{"compound": "gaseous Ru(CO)2(PF3)", "system": "name: dicarbonyl(trifluorophosphine)ruthenium", "method": "G0W0@ωB97X-D3(BJ)//ωB97X-D3(BJ)", "remark": "not checked against measurements", "binding energy of occupied level 13, counted from the highest, with levels of like energy grouped [eV]": 19.1, "binding energy of occupied level 14, counted from the highest, with levels of like energy grouped [eV]": 19.2, "binding energy of occupied level 15, counted from the highest, with levels of like energy grouped [eV]": 22.5, "binding energy of occupied level 16, counted from the highest, with levels of like energy grouped [eV]": 34.7, "binding energy of occupied level 17, counted from the highest, with levels of like energy grouped [eV]": 38.2, "binding energy of occupied level 18, counted from the highest, with levels of like energy grouped [eV]": 39.7}
{"compound": "gaseous MoCp(CO)2(NO)", "system": "name: dicarbonyl(cyclopentadienyl)(nitrosyl)molybdenum", "method": "G0W0@ωB97X-D3(BJ)//ωB97X-D3(BJ)", "remark": "not checked against measurements", "binding energy of occupied level 13, counted from the highest, with levels of like energy grouped [eV]": 18.1, "binding energy of occupied level 14, counted from the highest, with levels of like energy grouped [eV]": 18.4, "binding energy of occupied level 15, counted from the highest, with levels of like energy grouped [eV]": 18.6, "binding energy of occupied level 16, counted from the highest, with levels of like energy grouped [eV]": 18.6, "binding energy of occupied level 17, counted from the highest, with levels of like energy grouped [eV]": 21.0, "binding energy of occupied level 18, counted from the highest, with levels of like energy grouped [eV]": 23.2}
{"compound": "gaseous FeF(CO)3", "system": "name: tricarbonylfluoroiron", "method": "G0W0@ωB97X-D3(BJ)//ωB97X-D3(BJ)", "remark": "not checked against measurements; a ground state's spin is unsure", "binding energy of occupied level 13, counted from the highest, with levels of like energy grouped [eV]": 19.9, "binding energy of occupied level 14, counted from the highest, with levels of like energy grouped [eV]": 20.0, "binding energy of occupied level 15, counted from the highest, with levels of like energy grouped [eV]": 33.1, "binding energy of occupied level 16, counted from the highest, with levels of like energy grouped [eV]": 36.0}
{"compound": "gaseous SiMe2(nPr)", "system": "name: dimethyl(propyl)silicon", "method": "G0W0@ωB97X-D3(BJ)//ωB97X-D3(BJ)", "remark": "not checked against measurements", "binding energy of occupied level 13, counted from the highest, with levels of like energy grouped [eV]": 22.0, "binding energy of occupied level 14, counted from the highest, with levels of like energy grouped [eV]": 22.7, "binding energy of occupied level 15, counted from the highest, with levels of like energy grouped [eV]": 24.8}
{"compound": "gaseous AlMe(hfac)", "system": "name: (hexafluoroacetylacetonato)(methyl)aluminium", "method": "G0W0@ωB97X-D3(BJ)//ωB97X-D3(BJ)", "remark": "not checked against measurements", "binding energy of occupied level 13, counted from the highest, with levels of like energy grouped [eV]": 15.2, "binding energy of occupied level 14, counted from the highest, with levels of like energy grouped [eV]": 15.2, "binding energy of occupied level 15, counted from the highest, with levels of like energy grouped [eV]": 15.5, "binding energy of occupied level 16, counted from the highest, with levels of like energy grouped [eV]": 15.6, "binding energy of occupied level 17, counted from the highest, with levels of like energy grouped [eV]": 15.9, "binding energy of occupied level 18, counted from the highest, with levels of like energy grouped [eV]": 16.6}
{"compound": "gaseous RuCl2(CO)", "system": "name: carbonyldichlororuthenium", "method": "G0W0@ωB97X-D3(BJ)//ωB97X-D3(BJ)", "remark": "not checked against measurements", "binding energy of occupied level 13, counted from the highest, with levels of like energy grouped [eV]": 13.8, "binding energy of occupied level 14, counted from the highest, with levels of like energy grouped [eV]": 14.3, "binding energy of occupied level 15, counted from the highest, with levels of like energy grouped [eV]": 17.0, "binding energy of occupied level 16, counted from the highest, with levels of like energy grouped [eV]": 17.1, "binding energy of occupied level 17, counted from the highest, with levels of like energy grouped [eV]": 20.0, "binding energy of occupied level 18, counted from the highest, with levels of like energy grouped [eV]": 24.5}
{"compound": "gaseous Fe(OH)(Me-amd)", "system": "name: (N,N'-dimethylacetamidinato)(hydroxo)iron", "method": "G0W0@ωB97X-D3(BJ)//ωB97X-D3(BJ)", "remark": "not checked against measurements", "binding energy of occupied level 13, counted from the highest, with levels of like energy grouped [eV]": 11.7, "binding energy of occupied level 14, counted from the highest, with levels of like energy grouped [eV]": 11.8, "binding energy of occupied level 15, counted from the highest, with levels of like energy grouped [eV]": 12.0, "binding energy of occupied level 16, counted from the highest, with levels of like energy grouped [eV]": 12.9, "binding energy of occupied level 17, counted from the highest, with levels of like energy grouped [eV]": 13.2, "binding energy of occupied level 18, counted from the highest, with levels of like energy grouped [eV]": 13.7}
{"compound": "gaseous CoF2(OH)", "system": "name: difluoro(hydroxo)cobalt", "method": "G0W0@ωB97X-D3(BJ)//ωB97X-D3(BJ)", "remark": "not checked against measurements", "binding energy of occupied level 13, counted from the highest, with levels of like energy grouped [eV]": 16.2, "binding energy of occupied level 14, counted from the highest, with levels of like energy grouped [eV]": 16.4, "binding energy of occupied level 15, counted from the highest, with levels of like energy grouped [eV]": 17.6, "binding energy of occupied level 16, counted from the highest, with levels of like energy grouped [eV]": 18.1, "binding energy of occupied level 17, counted from the highest, with levels of like energy grouped [eV]": 18.1, "binding energy of occupied level 18, counted from the highest, with levels of like energy grouped [eV]": 18.5}
{"compound": "gaseous IrI2", "system": "name: iridium diiodide", "method": "G0W0@ωB97X-D3(BJ)//ωB97X-D3(BJ)", "remark": "not checked against measurements", "binding energy of occupied level 13, counted from the highest, with levels of like energy grouped [eV]": 13.8, "binding energy of occupied level 14, counted from the highest, with levels of like energy grouped [eV]": 20.9, "binding energy of occupied level 15, counted from the highest, with levels of like energy grouped [eV]": 21.4, "binding energy of occupied level 16, counted from the highest, with levels of like energy grouped [eV]": 21.8}
{"compound": "gaseous Co(MeCp)(chd)", "system": "name: (1,3-cyclohexadiene)(methylcyclopentadienyl)cobalt", "method": "G0W0@ωB97X-D3(BJ)//ωB97X-D3(BJ)", "remark": "not checked against measurements", "binding energy of occupied level 13, counted from the highest, with levels of like energy grouped [eV]": 13.5, "binding energy of occupied level 14, counted from the highest, with levels of like energy grouped [eV]": 13.7, "binding energy of occupied level 15, counted from the highest, with levels of like energy grouped [eV]": 14.3, "binding energy of occupied level 16, counted from the highest, with levels of like energy grouped [eV]": 14.6, "binding energy of occupied level 17, counted from the highest, with levels of like energy grouped [eV]": 15.2, "binding energy of occupied level 18, counted from the highest, with levels of like energy grouped [eV]": 16.1}
{"compound": "gaseous HfF4(SMe2)", "system": "name: (dimethyl sulfide)tetrafluorohafnium", "method": "G0W0@ωB97X-D3(BJ)//ωB97X-D3(BJ)", "remark": "not checked against measurements", "binding energy of occupied level 13, counted from the highest, with levels of like energy grouped [eV]": 20.8, "binding energy of occupied level 14, counted from the highest, with levels of like energy grouped [eV]": 23.9, "binding energy of occupied level 15, counted from the highest, with levels of like energy grouped [eV]": 26.0, "binding energy of occupied level 16, counted from the highest, with levels of like energy grouped [eV]": 35.3, "binding energy of occupied level 17, counted from the highest, with levels of like energy grouped [eV]": 36.0}
{"compound": "gaseous Mo(NMe2)3", "system": "name: tris(dimethylamido)molybdenum", "method": "G0W0@ωB97X-D3(BJ)//ωB97X-D3(BJ)", "remark": "not checked against measurements", "binding energy of occupied level 13, counted from the highest, with levels of like energy grouped [eV]": 15.4, "binding energy of occupied level 14, counted from the highest, with levels of like energy grouped [eV]": 15.7, "binding energy of occupied level 15, counted from the highest, with levels of like energy grouped [eV]": 19.6, "binding energy of occupied level 16, counted from the highest, with levels of like energy grouped [eV]": 22.5, "binding energy of occupied level 17, counted from the highest, with levels of like energy grouped [eV]": 26.8}